NiAg₂W (space group P4/mmm, no. 123)
functional: DFT (LDA)
remark: doubtful: it includes the strain energy of another functional's geometry
formation energy: 0.76 eV per atom

AlCuCo₂ (space group Fm3̄m, no. 225)
functional: r2SCAN-L
volume: 11.3 Å³ per atom

ZrHf₅O₃ (space group P31m, no. 157)
functional: DFT (r2SCAN)
volume: 15.4 Å³ per atom

Cd₂YAsO₆ (space group R3, no. 146)
functional: DFT (r2SCAN)
formation energy: -1.97 eV per atom

K2AsOF5 (space group I4mm)
functional: r2SCAN+D4
remark: doubtful
hole mass (harmonic mean over directions): 3.638 m_e

cubic BAs (space group F-43m), +5.4% shear strain between [110] and [001]
functional: GFN1-xTB (tight binding)
energy relative to the unstrained cell: 18.28 meV/atom
shear stress: 8.300 GPa

Y₃O₄I (space group P4/mmm, no. 123)
functional: OFR2
calculated band gap: 1.77 eV

VAg₃S₂Te₂ (space group Cmm2, no. 35)
functional: DFT (PBEsol)
transverse speed of sound in a polycrystal: 1.475 km/s
elastic Debye temperature: 162.8 K

SiGe (space group I2₁3, no. 199), cell parameters taken from SiSn
functional: DFT (PBEsol)
calculated band gap: 0.00 eV
measured: Si0.5Ge0.5 (alloy, amorphous): optical gap = 1.45 eV (film, hydrogenated a-Si,Ge:H, about 50 at.% Ge, glow discharge, Tauc plot)

Sr₆SiGeO₂ (space group Imm2, no. 44), pressure: 0.5 GPa
functional: hybrid DFT (HSE06)
calculated band gap: 0.60 eV

MgLiH₃ (space group R3c, no. 161), +0.75% [112̄0]/[11̄00] shear strain
functional: DFT (PBEsol)
lowest optical phonon at the zone centre (negative if imaginary): 199.2 cm⁻¹
mean electronic relative permittivity: 4.184
long-wavelength refractive index (mean over directions): 2.045

Zn₃STe₂ (space group Imm2, no. 44)
functional: DFT (PBEsol)
bulk modulus: 57 GPa